Simulation summary

- near-interface O vacancy in HfO2/GaN(0001), 3.7 Å from the Ga-face GaN (0001) interface (interface 1) into the amorphous HfO2, bonded to 3 Hf: HSE06 (remark: one site in one model; shallow levels aren't counted; includes a wider rearrangement of the stack; a lower structure may be missing) stable charge across the gap of GaN 2 e